Computed values

formula  symmetry  functional  remark  result
VPd6Sb  Fm-3m  r²SCAN  -  largest atomic moment 2.08 μB; magnetisation 0.00 T; size of the spin polarisation at Fermi level 0.00 %; lead of parallel spins over the best other order -17 meV per magnetic atom
ZnCo3Sb4O14  P63  r2SCAN+U  -  bulk modulus 112 GPa
inverse spinel Co2MnO4  Imma  r2SCAN+U  -  volume 10.1 Å³/atom
YRu(BO3)2  R-3  r²SCAN  the magnetic order is undecided  magnetic moment 0.10 μB/atom
cubic spinel ZnAl2S4  -  r²SCAN  -  shear modulus 51 GPa; Young's modulus 129 GPa
LiCuO2  Fd-3m  HSE06  -  formation energy -1.05 eV/atom
ScFe2Ge  P63/mmc  r²SCAN  -  largest atomic moment 2.42 μB; magnetisation 0.78 T; size of the spin polarisation at Fermi level 51 %; lead of parallel spins over the best other order 42 meV per magnetic atom
BaFeTe3  P42/m  r²SCAN  -  formation energy -0.81 eV/atom